[HSE] MgAgBi (F-43m), (110) surface, 16.4 Å film: E_vac − EF = 4.2 eV
[GGA-PBEsol] O₂Zr₃ (10-11) (R-3c, rhombohedral), 13.8-Å-thick slab: surface formation energy = 1.9 J m-2
[DFT-LDA] ordered Sc₀.₄Ga₀.₂Al₀.₄N (R3m, rhombohedral), neutral Al vacancy (site 1 of 2), 40-atom supercell: net μ_spin per cell = 0.992 μ_B, highest spin moment of any atom = 0.307 μ_B
[DFT-LDA] AlS₂Sn (1 0 0) (I4/mcm, tetragonal), 3.9-Å-thick slab (remark: doubtful): electronic density of states near the Fermi level (within about 0.2 eV) = 0.432 states/eV per atom
[DFT-LDA] orpiment (As2S3) (P21/c): theoretical widest DOS gap near the Fermi level EF = 1.676 eV, theoretical gap between the highest occupied and lowest unoccupied levels = 1.676 eV [observed: band gap = 2.5 eV (monoclinic)]
[PBEsol+DMFT] Co₃Si (Cmcm, orthorhombic): largest paramagnetic-state d-shell local moment at long times = 0.870 μ_B, max. instantaneous d moment = 1.608 μ_B, quasiparticle mass enhancement 1/Z = 2.045
[GGA-PBEsol] SrSnF6 (R-3m): energy at which optical absorption first reaches 10 per micrometre = 6.078 eV, spectral reflectance at 589 nm = 4.923 %, real part of the complex refractive index at 589 nm = 1.570, imaginary part of the refractive index at 589 nm = 0.000, real part of the complex refractive index at 193 nm = 1.863, imaginary part of the refractive index at 193 nm = 0.260
[DFT-LDA] Cu₅Sc (F-43m, cubic), Mg on the Sc site, dopant: Mg, 12.5%: electronic density of states near the Fermi level (within about 0.4 eV) = 0.498 states/eV per atom
[r²SCAN] Se₄Sn₃ (0 0 1) (C2/m, monoclinic), 6.2-Å-thick slab: surface formation energy = 0.4 J m-2
[DFT-LDA] Ti2SiMoC4 (P3m1), Ga substituting for Si (site 1 of 2), 1 in 6 (remark: doubtful: it includes the strain energy of another functional's geometry): ΔE_sub = 0.8 eV
[optB88-vdW] Ba₃PoSe₂ (P-3m1, trigonal), neutral H in an interstitial position, relative to the pure elements, supercell of 24 atoms (remark: doubtful: it includes the strain energy of another functional's geometry): energy of formation = 1.5 eV
[PBEsol+DMFT] ZrMn2B2 (I4/mmm), neutral Zr vacancy, 25-atom cell: largest paramagnetic-state d-shell local moment at long times = 1.166 μ_B, max. instantaneous d moment = 2.261 μ_B
[GGA-PBEsol] CoF₂ (Pa-3, cubic), neutral Co vacancy, 24-atom cell, F-rich growth conditions (remark: not the ground state): energy of formation = -4.7 eV
[MACE-MPA-0 (machine-learned potential)] CrGaV₆ (Pm-3, cubic): atomic volume = 13 Å³/atom
[rMGGAC] Cr₂O₆Te, (001)-oriented film, around 9 angstroms thick, outermost oxygen swapped out for selenium (remark: doubtful): net spin moment = 0.0 Bohr magnetons per atom
[r²SCAN] Ni₄P₂Ti (P4₂/mnm, tetragonal): electronic density of states near the Fermi level (within about 0.4 eV) = 0.734 states/eV per atom